Simulation summary

## reaction Ir(CH2CHCH2)3(g) + 21 O3(g) → Ir(s) + 9 CO2(g) + 9/2 H2(g) + 21 O2(g) + 3 H2O(g)
ωB97M-V with measured sublimation enthalpies results
remark: this method missed its lab check
ΔrH(298 K): -85.45 eV

## the reaction RuOF4(g) + 3 H2(g) → Ru(s) + H2O(g) + 4 HF(g)
ωB97M(2) with measured sublimation enthalpies results
remark: the same calculation in ωB97M-V missed its lab check
ΔrH(298 K): -5.70 eV